r2SCAN run on SnZnCa2 in Fm-3m finished: bulk elastic modulus = 39 GPa
r2SCAN run on Be2Zn2Se3S in C2 finished: mean atomic volume = 19.0 Å3/atom
r2SCAN run on AlTi5GeSi8 in Amm2 finished: magnetic moment = 0.00 Bohr magnetons per atom
derived from HSE06, and from the study of self-trapping (r²SCAN, with the carrier's self-interaction removed), with any spin-orbit correction run on MoTaKO6 in Cc finished: calculated energy gap, corrected for any spin-orbit coupling, minus the depth of the self-trapped electron state below the CBM = 2.07 eV
r2SCAN run on Rb7Er6IrS14 in R-3 (remark: 4f moments left out) finished: magnetic moment = 0.00 Bohr magnetons per atom
r2SCAN run on PbPd5RhMg5 in Pmmm finished: bulk elastic modulus = 107 GPa
r²SCAN+rVV10 run on Mo3CsTe3 in P6_3/m finished: mean specific surface energy of the Wulff polyhedron = 0.36 J m⁻², flatness of the equilibrium crystal shape = 1, elongation of the Wulff shape = 3.24, equilibrium crystal shape (ECS) sphericity Ψ = 0.79, energy of formation of a 5 nm nanocrystal = -0.509 eV atom⁻¹
the study of adsorption in HSE06 (starting from r²SCAN's structures) run on scandium sesquitelluride in P-31c, (11-22) surface finished: E_ads of CO (HSE06) = -0.61 eV
HSE06 run on Li3Ga3As4O12 in P21212 finished: calculated band gap = 5.05 eV
r2SCAN run on MnSi2 in Fddd finished: density = 5.28 g/cm^3, E_hull (compound itself excluded from the hull) = 127 meV per atom, density of states at the Fermi level = 0.14 per eV per atom; vs experiment: MnSi2 (tetragonal): density 5.24 g/cm³
HSE06 run on RbSi2P3 in C2/c finished: calculated min. direct gap = 1.75 eV
r²SCAN+rVV10 run on In2MnCa2As2Te2 in P6_3/mmc finished: mean atomic volume = 27.2 Å3/atom
r²SCAN+rVV10 run on W2SiS6 in P2, (10-2) surface (remark: may be polar) finished: surface energy γ = 0.71 J m⁻²
HSE06 run on copper(II) metavanadate in I-42d finished: mean atomic volume = 14.5 Å3/atom
r2SCAN run on YSc2Ge6SbTe12 in C2/m, (101) surface finished: surface energy γ = 0.31 J m⁻²
r²SCAN+D4 run on SbAs7S6 in Pm finished: density = 3.59 g/cm^3, E_hull (compound itself excluded from the hull) = 30 meV per atom
HSE06 run on Ba6Ga10Al2O25 in C2 finished: calculated min. direct gap = 4.98 eV, calculated band-gap energy (incl. SOC) = 4.96 eV
r²SCAN+rVV10 run on HfBeTe in Cmcm finished: mean atomic volume = 20.0 Å3/atom
r2SCAN run on LiThNH2 in P4/mmm finished: magnetic moment = 0.00 Bohr magnetons per atom
PBEsol run on Pr3Si2 in R-3, (10-10) surface finished: work function φ = 3.13 eV
r2SCAN run on RhTaGe in Pnma finished: magnetic moment = 0.00 Bohr magnetons per atom
r²SCANh run on PtBe12Zn3Se16 in I-42m, ISPIN = 1 finished: calculated band gap = 0.96 eV
r2SCAN run on W4Ta in I4/m finished: product of bulk resistivity and electron mean free path = 10.6 10⁻¹⁶ Ω m², ρλ along the best axis = 10.4 10⁻¹⁶ Ω m², ρ × λ (worst-case axis) = 10.7 10⁻¹⁶ Ω m², spin polarization of the current (negative for minority spin) = 0.00 %
r2SCAN run on Heusler InAg2Sc, (331) surface finished: work function φ = 3.83 eV
r2SCAN run on KCuZrSe3 in Cmcm, elements: metals finished: lowest E_f (antisite pair) = 2.03 eV
r2SCAN run on Pt2PdCo in P4/mmm finished: formation energy per atom = -0.10 eV atom⁻¹
r²SCAN+rVV10 run on Na4GeTe4 in P-42_1c finished: formation energy per atom = -0.79 eV atom⁻¹
r2SCAN run on Zr2Y2CeK2O10 in I4/mmm finished: magnetic moment = 0.00 Bohr magnetons per atom
r2SCAN run on CuSc2As in Cmcm finished: formation energy per atom = -0.84 eV atom⁻¹
r2SCAN run on MnFeAs2 in P21/m, no spin finished: formation energy per atom = 0.07 eV atom⁻¹
r²SCAN+rVV10 run on CdAsSe2Br in C2/m finished: magnetic moment = 0.00 Bohr magnetons per atom
r2SCAN run on TaGa2Si in I4/mmm finished: bulk elastic modulus = 139 GPa